Simulation summary

We ran PET-MAD-S 1.6 (machine-learned potential) on In5AlSb6 (space group C222) and found that its B$_{0}$ is 44 GPa.
We ran DFT-LDA on trigonal Fe$_{3}$Al$_{2}$Ge (space group P$\bar{3}$m1) and found that its B$_{0}$ is 217 GPa.
When monoclinic AgMnI$_{4}$ (space group C2) is calculated with MACE-MPA-0 (machine-learned potential) (remark: not the ground state), the B$_{0}$ is 6 GPa.
When Cd3Y4Fe2 (space group P2/m) (on the lattice of Mg3Y4Fe2) is calculated with DFT (PBEsol), the B$_{0}$ is 48 GPa.
We ran r2SCAN meta-GGA on orthorhombic SnTeSe (space group Pmn2$_{1}$) and found that its B$_{0}$ is 27 GPa.
When cubic LaMn$_{2}$ (space group Fd$\bar{3}$m) (same cell size and shape as LaAl$_{2}$) is calculated with DFT (PBEsol), the B$_{0}$ is 27 GPa.
We ran DFT (PBEsol) on trigonal dithallium selenide (Tl$_{2}$Se) (space group P$\bar{3}$m1) and found that its B$_{0}$ is 22 GPa.
When rhombohedral Co$_{2}$BiSbO$_{6}$ (space group R$\bar{3}$) is calculated with PET-OMat-S (machine-learned potential), the B$_{0}$ is 124 GPa.
When Cs3NaO8 (space group C2/m) is calculated with SevenNet-l3i5 (machine-learned potential), the B$_{0}$ is 20 GPa.
When CdHg3STe3 (space group Pmm2) is calculated with PET-OMAD-S (machine-learned potential), the B$_{0}$ is 43 GPa.
We ran r2SCAN meta-GGA on orthorhombic V$_{5}$In (space group Cmmm) and found that its B$_{0}$ is 169 GPa.
When TaMoIrRh (space group Pmmm) (on the lattice of WMoIrRh) is calculated with r2SCAN meta-GGA, the B$_{0}$ is 334 GPa.
When GaTaO4 (space group Imm2) is calculated with DFT (PBEsol), the B$_{0}$ is 213 GPa.
We ran DFT (PBEsol) on rhombohedral Sc$_{4}$Ir$_{3}$ (space group R$\bar{3}$m) and found that its B$_{0}$ is 139 GPa.
When orthorhombic LaY$_{2}$Zn$_{6}$Al$_{6}$ (space group Fmmm) is calculated with PET-OMat-S (machine-learned potential), the B$_{0}$ is 77 GPa.
When tetragonal HfAgSi$_{2}$ (space group P4/nmm) (same cell size and shape as HfCuSi$_{2}$) is calculated with HISS, the B$_{0}$ is 198 GPa.
When B2 titanium monoaluminide (space group Pm$\bar{3}$m) is calculated with HSE06 hybrid DFT (remark: doubtful: the cell is unstable against strain in DFT), the B$_{0}$ is 123 GPa. In the lab, TiAl (γ, P4/mmm) shows a bulk modulus of 110 GPa (298 K).
When Ti3MoSi2 (space group Fmm2) is calculated with PET-MAD-S 1.6 (machine-learned potential), the B$_{0}$ is 145 GPa.
When tetragonal ordered LiMg$_{0.5}$Cd$_{0.5}$Bi (space group P$\bar{4}$m2) is calculated with DFT-LDA, the B$_{0}$ is 39 GPa.
When tetragonal ordered AgAl$_{0.5}$Ga$_{0.5}$S$_{2}$ (space group I$\bar{4}$) is calculated with PET-MAD-S 1.6+D3(BJ) (machine-learned potential), the B$_{0}$ is 65 GPa.
We ran MACE-MPA-0 (machine-learned potential) on tetragonal LiMgIr$_{8}$Zn$_{2}$Ga$_{4}$ (space group I4/mmm) and found that its B$_{0}$ is 208 GPa.
We ran HSE06 hybrid DFT on cubic ZnRh$_{7}$ (space group Fm$\bar{3}$m) and found that its B$_{0}$ is 266 GPa.
When orthorhombic ordered NaBr$_{0.5}$I$_{0.5}$ (space group Imma) is calculated with r2SCAN meta-GGA, the B$_{0}$ is 19 GPa.
When tetragonal TaCu$_{2}$ (space group I4/mmm) is calculated with MACE-MPA-0 (machine-learned potential), the B$_{0}$ is 151 GPa.
We ran PET-OMat-S (machine-learned potential) on tetragonal La$_{2}$FeIr$_{4}$Ge$_{3}$ (space group P$\bar{4}$m2) (remark: not the ground state) and found that its B$_{0}$ is 141 GPa.
We ran DFT (PBEsol) on tetragonal AgZn$_{2}$AlTe$_{4}$ (space group I$\bar{4}$2m) and found that its B$_{0}$ is 50 GPa.
We ran PET-OMat-S (machine-learned potential) on orthorhombic Ta$_{2}$Nb$_{2}$Ni$_{5}$ (space group Immm) and found that its B$_{0}$ is 193 GPa.
We ran DFT (PBEsol) on orthorhombic hafnium(IV) sulfide (HfS$_{2}$) (space group Pca2$_{1}$) and found that its B$_{0}$ is 101 GPa. When HfS2 (P-3m1) is measured, the bulk modulus is 31.9 GPa.
We ran HSE06+D3(BJ) on triclinic C$_{5}$H$_{8}$BrIN$_{2}$OTe (space group P$\bar{1}$) and found that its B$_{0}$ is 14 GPa.
When cubic Ca$_{2}$AlNbO$_{6}$ (space group Fm$\bar{3}$m) (same cell size and shape as Sr$_{2}$AlNbO$_{6}$) is calculated with BEEF-vdW, the B$_{0}$ is 140 GPa.
When TaNbW2 (space group Pmmm) is calculated with SevenNet-0 (machine-learned potential), the B$_{0}$ is 252 GPa.
We ran r2SCAN meta-GGA on orthorhombic Lu$_{6}$AsS$_{4}$ (space group Cmcm) and found that its B$_{0}$ is 96 GPa.